Calculated properties

Task: estimate the HSE06 result for the Be_Ga–F_O complex in monoclinic Ga2O3 (remark: shallow levels aren't counted).
Answer: highest stable charge 1 e and lowest stable charge 0 e